First-principles data

With transition-state theory on r2SCAN+rVV10 with PBEsol's prefactor, we obtain for a single adatom of Ru on Cu(100) with one quarter of its top-layer sites taken by Co (remark: not checked against measurements; the added element's arrangement is assumed) a Γ$_{hop}$ per path in the easiest direction at 25 °C of 8.5e-06 s⁻¹, a Γ$_{hop}$ per path in the easiest direction at 100 °C of 0.031 s⁻¹, a Γ$_{hop}$ per path in the easiest direction at 250 °C of 350 s⁻¹ and a Γ$_{hop}$ per path in the easiest direction at 400 °C of 62000 s⁻¹.